With DFT-PBEsol, we obtain for diffusion of the interstitial Al along the (11-22) twin boundary in WC-type TaN (remark: not checked against measurements; some host atoms leave their sites in the lowest form) a segregation energy from the same defect in bulk TaN (negative if bound) of -9.30 eV.